Computed values

crystal	case	theory	remark	ΔE_ads for the molecularly adsorbed state (negative = stable) [eV]
methylated amorphous SiO2 (a model of SiOCH), with 2.8 Si-CH3 and 1.4 OH per nm²	dicarbonyl(cyclopentadienyl)cobalt adsorbed on a full inhibitor layer of bis(dimethylamino)dimethylsilane (bound by SiMe2(NMe2)2 + H* → SiC4H12N* + C2H7N; 0.7 per nm²), 1.45 nm² cell	optB88-vdW//r²SCAN+rVV10	not checked against measurements; one patch of a glass that a learned potential made; the slab may have a lower form	-0.74